r²SCAN run on Li2SiSSe2 in Imm2, #44, at the lattice parameters of Li2GeSSe2 finished: calculated lowest direct bandgap = 0.807 eV
PBEsol run on TiSiO4 in I-4, #82 (remark: without LO-TO splitting) finished: highest-frequency Γ mode without LO–TO splitting = 1073 cm⁻¹